First-principles data

- (101) surface of α-cristobalite SiO₂ with 4.9 Q³ silanols/nm², band of the Si-O stretch of OH bonded to Si (mixed with the bend of OH bonded to Si; the lower in wavenumber of 2 such; one mode per cell) at the reacting site after the step O-H* + MoCl5 → O-MoCl4* + HCl, 1.6 nm² cell: DFT (PBEsol) (remark: the product may have lower forms) average interatomic distance in the bonds that stretch 1.633 Å